DFT results

compound; symmetry; case; theory; remark; result
indium gallium zinc oxide; P2/m; magnesium-zinc pair (Mg_{Zn}–Zn_{Ga}), Ga and Zn ordered in rows, charge 0, spin 1/2, about C1 symmetry, nucleus: In with 6 O at 2.16 to 2.21 Å, 4.61 Å from the atom with the most spin; HSE; the isotropic part lacks core polarization; "¹¹⁵In hyperfine A-tensor eigenvalue with the smallest absolute value -11.5 MHz; intermediate-magnitude principal value of the ¹¹⁵In hyperfine tensor -12.8 MHz; A(¹¹⁵In) principal value (largest in magnitude) -12.9 MHz"
SiO2(0001) (α-quartz, 9.7 geminal SiOH/nm²); -; ordered monolayer of the aminosilane C8H21NSi (O-H* + R-SiMe2(NMe2) → O-SiMe2R* + HNMe2, R = butyl), 1.95 molecules per nm², 2 per cell; r2SCAN+rVV10 on rev-vdW-DF2 geometries; not checked against measurements; per-molecule reaction energy ΔE_r (from the uncoated surface and gaseous reactant, ΔE_r < 0 favorable) -0.89 eV